Computed values

shorted capacitor of polar (Pca21) Hf0.5Zr0.5O2 (001) on Ti-ended TiN(111) and under W(110), 8 cation planes thick, ordered alloy, rock-salt TiN and bcc W strained to fit the film, abrupt single-domain model, polarization counted from cubic fluorite, at the top electrode
functional: PBEsol with a finer k-mesh on r²SCAN+rVV10 geometries
remark: the same calculation in r2SCAN+rVV10 missed its lab check; includes any change in the interface's bonding
electron barrier change ΔΦn upon polarization switching (away from the electrode minus toward it): -0.57 eV

a shorted capacitor of polar (Pca21) ZrO2 (001) between W(110) electrodes, 8 cation planes thick, bcc W strained to fit the film, abrupt single-domain model, polarization counted from cubic fluorite, with 1 O added for each outermost cation at its top interface, at the bottom electrode
functional: PBEsol on r²SCAN+rVV10 geometries
remark: the same calculation in r2SCAN+rVV10 missed its lab check; includes any change in the interface's bonding
electron barrier change ΔΦn upon polarization switching (away from the electrode minus toward it): -0.38 eV

orthorhombic (Pca2_1) Hf₀.₅Zr₀.₅O₂(001) ferroelectric capacitor with W(110) electrodes at zero bias, 8 cation planes thick, ordered alloy, bcc W strained to fit the film, abrupt single-domain model, polarization counted from cubic fluorite, with 1/6 O added for each outermost cation at its top interface, at the top electrode
functional: PBEsol on r²SCAN+rVV10 geometries
remark: the same calculation in r2SCAN+rVV10 missed its lab check; includes any change in the interface's bonding
electron barrier change ΔΦn upon polarization switching (away from the electrode minus toward it): -0.42 eV

short-circuited TiN(111)/Al₀.₆₇Sc₀.₃₃N(0001)/TiN(111) capacitor with a wurtzite film and Ti-terminated electrodes, 8 cation planes thick, ordered alloy with zigzag chains of the rarer cation, rock-salt TiN strained to fit the film, abrupt single-domain model, with W in place of the metal of the electrode's first plane at its top interface, at the bottom electrode
functional: PBEsol on r²SCAN+rVV10 geometries
remark: the same calculation in r2SCAN+rVV10 missed its lab check; the electrode is strained by up to 5.6%; an electrode reconstructed; includes any change in the interface's bonding
electron barrier change ΔΦn upon polarization switching (away from the electrode minus toward it): -0.91 eV

zero-bias junction of FE HfO₂(001) (Pca2_1) with Ti-terminated TiN(111) on both sides, 8 cation planes thick, rock-salt TiN strained to fit the film, abrupt single-domain model, polarization counted from cubic fluorite, with 1/2 O removed and 1/2 N added for each outermost cation at its top interface, at the bottom electrode
functional: r²SCAN+rVV10
remark: this method missed its lab check; a band edge is near the Fermi level in r2SCAN+rVV10, so carriers may spill into the film; electrons in the film probably pin an interface's barrier; includes any change in the interface's bonding
electron barrier change ΔΦn upon polarization switching (away from the electrode minus toward it): -0.24 eV